DFT results

Q: What does PBEsol+SOC give for CoRu2 (No. 164)?
A: The N(E) within ~0.2 eV of EF is 1.347 states/eV per atom, the highest spin magnetic moment among all atomic sites is 0.882 μB and the largest magnitude of the atomic orbital moment μL is 0.053 μB.

Q: What does PBEsol give for Ga5P3As2 (No. 8)?
A: The lowest zone-centre optic mode frequency (negative when imaginary) is 70.05 1/cm.

Task: estimate the r2SCAN result for Mg substituting for In (site 2 of 2) in Ti2In5 (P4/mbm) (1 in 20).
Answer: N(E) within ~0.4 eV of EF 0.660 states/eV per atom

Q: What does LDA give for MnK2I2Cl4 (No. 139)?
A: The net magnetization is 0.33 μ_B/atom.

Task: estimate the PBEsol result for AlCo4Ti5 (No. 123).
Answer: net magnetization 0.22 μ_B/atom

Q: What does r2SCAN+D3(BJ) give for an atomically thin sheet of ThOI2 (No. 160) (2L)?
A: The ionization potential (IP) is 6.06 eV.

Q: What does PBEsol give for niobium substituting for vanadium (Nb_V) (site 1 of 9) in V9Te8 (No. 1) (1-in-18 replacement)?
A: The energy of substitution is -0.14 eV.

Q: What does vdW-DF give for Al8CuPt3 (No. 12)?
A: The N(E) within ~0.4 eV of EF is 0.367 states/eV per atom.

Task: estimate the HSE06 result for Ti substituting for Hf in HfTaV2Ge2 (P4mm) (1 in 4).
Answer: energy of substitution 0.18 eV

Q: What does r2SCAN give for AlZn2Au4Mg (No. 166)?
A: The length of lattice vector a is 4.503 Å and the length of lattice vector c is 22.07 Å.

Task: estimate the PBEsol result for TaNb2Si6 (C222).
Answer: E_form -0.64 eV/atom

Q: What does HSE06 give for P substituting for Se in CdZn5SeTe5 (P3m1) (1 in 4) (remark: doubtful: it includes the strain energy of another functional's geometry)?
A: The energy of substitution is 2.35 eV.

Task: estimate the HLE17 result for Ni3CuAuZr (No. 160) (remark: doubtful: the average over energy may be far from the value at the Fermi level itself, and can even change the other way).
Answer: N(E) within ~0.4 eV of EF 0.477 states/eV per atom

Task: estimate the HSE06 result for Hf substituting for Sc in ScZnGaAl (Pmmm) (1 in 8).
Answer: N(E) within ~0.4 eV of EF 0.249 states/eV per atom

Q: What does HSE12s give for germanium substituting for sulfur (Ge_S) in 2H-niobium disulphide (25% Ge doping)?
A: The N(E) within ~0.4 eV of EF is 0.420 states/eV per atom.

Q: What does LAK give for B2 InLa?
A: The N(E) within ~0.4 eV of EF is 0.593 states/eV per atom.